DFT results

C5H4NO3PSn [P21/c]
functional: r²SCAN+rVV10
mean Bader basin volume (N): 13.8 Å³
mean Bader basin volume (H): 6.6 Å³
mean Bader basin volume (Sn): 26.1 Å³
mean Bader basin volume (C): 11.1 Å³
mean Bader basin volume (P): 3.3 Å³
mean Bader basin volume (O): 16.3 Å³

Au4Ag4Pd3 [Immm]
functional: DFT (r2SCAN)
theoretical band gap: 0.0 eV

NiBaF4 [Cmc21]
functional: r²SCAN+U
mean Bader basin volume (Ba): 23.2 Å³
mean Bader basin volume (Ni): 8.8 Å³
mean Bader basin volume (F): 13.9 Å³

TiTaMnCo [P4mm]
functional: DFT (r2SCAN)
states at the Fermi level: 0.60 per eV per atom

NbSr5N5 [Pbcm]
functional: DFT (r2SCAN)
bulk modulus: 78 GPa

Sc3Zr2N4 [C2/m]
functional: DFT (r2SCAN)
electrons per atom (filled shells, Sc 3d): 1.6
band centre from the Fermi level (filled shells, Sc 3d): -3.18 eV
electrons per atom (filled shells, Zr 4d): 2.6
band centre from the Fermi level (filled shells, Zr 4d): -3.00 eV
electrons per atom (filled shells, N 2p): 4.2
band centre from the Fermi level (filled shells, N 2p): -4.33 eV

MnRbCsBr4 [P21/m]
functional: r²SCAN+U+rVV10
mean Bader basin volume (Cs): 40.2 Å³
mean Bader basin volume (Rb): 28.8 Å³
mean Bader basin volume (Mn): 14.6 Å³
mean Bader basin volume (Br): 42.7 Å³

ScCeK2S4 [P2/m]
functional: r²SCAN+rVV10
net magnetic moment: 0.1 μB per atom